Formula & Space group & Case & Theory & Remark & Result \\
\hline
SbICl6 & P-42_1m & - & r2SCAN+D3(BJ) & doubtful & CBM effective mass 2.76 m_e \\
ordered Zr0.5Hf0.5S1.75Se0.25 & Cm & at 4 GPa & HSE06 hybrid DFT & - & calculated minimum direct band gap 0.881 eV \\